Computed values

Crystal, Space group, Theory, Absorption cross section per unit volume of a small sphere in water from 400 to 700 nm [μm²/μm³], Absorption cross section per unit volume of a small sphere in water from 700 to 1350 nm [μm²/μm³]
La3Y3MgS8, #166, r2SCAN meta-GGA, 16, 31